DFT results

Task: estimate the r²SCAN+rVV10 result for InGeTe3 (P-31m, no. 162) (600 K).
Answer: κ_lat (a axis) 1.1 W/(m K), lattice contribution to the b-axis thermal conductivity 1.1 W/(m K) and c-axis lattice thermal conductivity 0.40 W/(m K)

Task: estimate the DFT (r2SCAN) result for SnNa2TeO6 (P21/c, no. 14) (300 K).
Answer: phonon thermal conductivity 6.3 W/(m K), kL (no isotope scattering) 6.3 W/(m K), lattice thermal conductivity at a grain size of 100 nm 4.6 W/(m K), lattice thermal diffusivity (D_lat) 2.2 mm²/s, volumetric specific heat at constant volume 2.81 MJ/(m³ K) and heat-capacity-weighted anharmonic linewidth (% of frequency) 1.8

Q: What does r²SCAN+U give for GaMnLa2O6 (P21/c, no. 14) (600 K)?
A: The phonon thermal conductivity is 2.4 W/(m K), the kL (no isotope scattering) is 2.4 W/(m K), the lattice thermal conductivity at a grain size of 100 nm is 2.1 W/(m K), the lattice thermal diffusivity (D_lat) is 0.75 mm²/s, the volumetric specific heat at constant volume is 3.24 MJ/(m³ K) and the heat-capacity-weighted anharmonic linewidth (% of frequency) is 6.8.

Q: What does r²SCAN+rVV10 give for P2Se (P21/m, no. 11) (300 K)?
A: The phonon thermal conductivity is 9.3 W/(m K), the kL (no isotope scattering) is 9.7 W/(m K), the lattice thermal conductivity at a grain size of 100 nm is 6.0 W/(m K), the lattice thermal diffusivity (D_lat) is 5.4 mm²/s, the volumetric specific heat at constant volume is 1.72 MJ/(m³ K) and the heat-capacity-weighted anharmonic linewidth (% of frequency) is 0.82.

Task: estimate the DFT (r2SCAN) result for high-temperature Ba3YB3O9 (600 K).
Answer: phonon thermal conductivity 1.0 W/(m K), kL (no isotope scattering) 1.1 W/(m K), lattice thermal conductivity at a grain size of 100 nm 0.97 W/(m K), lattice thermal diffusivity (D_lat) 0.42 mm²/s, volumetric specific heat at constant volume 2.51 MJ/(m³ K) and heat-capacity-weighted anharmonic linewidth (% of frequency) 7.0

Q: What does DFT (r2SCAN) give for Al2CuAgS4 (I-42m, no. 121) (300 K)?
A: The κ_lat (a axis) is 4.2 W/(m K), the lattice contribution to the b-axis thermal conductivity is 4.2 W/(m K) and the c-axis lattice thermal conductivity is 1.9 W/(m K).

Task: estimate the DFT (r2SCAN) result for CaB4S7 (Pmn21, no. 31) (300 K).
Answer: phonon thermal conductivity 2.7 W/(m K), kL (no isotope scattering) 2.8 W/(m K), lattice thermal conductivity at a grain size of 100 nm 2.3 W/(m K), lattice thermal diffusivity (D_lat) 1.4 mm²/s, volumetric specific heat at constant volume 1.93 MJ/(m³ K) and heat-capacity-weighted anharmonic linewidth (% of frequency) 2.5

Task: estimate the DFT (r2SCAN) result for IrPSe (Pca21, no. 29) (600 K).
Answer: κ_lat (a axis) 16 W/(m K), lattice contribution to the b-axis thermal conductivity 13 W/(m K) and c-axis lattice thermal conductivity 17 W/(m K)

Q: What does r²SCAN+rVV10 give for VAg3Se2S2 (Cmm2, no. 35) (300 K)?
A: The phonon thermal conductivity is 1.1 W/(m K), the kL (no isotope scattering) is 1.1 W/(m K), the lattice thermal conductivity at a grain size of 100 nm is 0.76 W/(m K), the lattice thermal diffusivity (D_lat) is 0.76 mm²/s, the volumetric specific heat at constant volume is 1.43 MJ/(m³ K) and the heat-capacity-weighted anharmonic linewidth (% of frequency) is 4.6.

Task: estimate the r²SCAN+U result for ZrCoSbO6 (P42nm, no. 102) (300 K).
Answer: κ_lat (a axis) 8.0 W/(m K), lattice contribution to the b-axis thermal conductivity 8.0 W/(m K) and c-axis lattice thermal conductivity 8.4 W/(m K)

Q: What does r²SCAN+rVV10 give for Mg2In2SeS4 (P-3m1) (at 300 K)?
A: The κ_lat (a axis) is 9.0 W/(m K), the lattice contribution to the b-axis thermal conductivity is 9.0 W/(m K) and the c-axis lattice thermal conductivity is 1.6 W/(m K).

Task: estimate the r²SCAN+U result for MnPO4F (P-1, no. 2) (600 K).
Answer: phonon thermal conductivity 6.1 W/(m K), kL (no isotope scattering) 6.1 W/(m K), lattice thermal conductivity at a grain size of 100 nm 4.9 W/(m K), lattice thermal diffusivity (D_lat) 1.9 mm²/s, volumetric specific heat at constant volume 3.24 MJ/(m³ K) and heat-capacity-weighted anharmonic linewidth (% of frequency) 2.5

Task: estimate the r²SCAN+U result for α-CoSO4 (600 K).
Answer: phonon thermal conductivity 3.3 W/(m K), kL (no isotope scattering) 3.3 W/(m K), lattice thermal conductivity at a grain size of 100 nm 2.8 W/(m K), lattice thermal diffusivity (D_lat) 1.0 mm²/s, volumetric specific heat at constant volume 3.18 MJ/(m³ K) and heat-capacity-weighted anharmonic linewidth (% of frequency) 4.1

Task: estimate the r²SCAN+rVV10 result for In2Se5 (I4/m) (at 300 K).
Answer: κ_lat (a axis) 2.2 W/(m K), lattice contribution to the b-axis thermal conductivity 2.2 W/(m K) and c-axis lattice thermal conductivity 3.0 W/(m K)

Q: What does DFT (r2SCAN) give for CuBaF4 (Cmc21, no. 36) (300 K)?
A: The κ_lat (a axis) is 1.3 W/(m K), the lattice contribution to the b-axis thermal conductivity is 0.94 W/(m K) and the c-axis lattice thermal conductivity is 1.6 W/(m K).

Q: What does r²SCAN+U give for BiCoO5As (P-1, no. 2) (300 K)?
A: The κ_lat (a axis) is 3.6 W/(m K), the lattice contribution to the b-axis thermal conductivity is 2.8 W/(m K) and the c-axis lattice thermal conductivity is 3.8 W/(m K).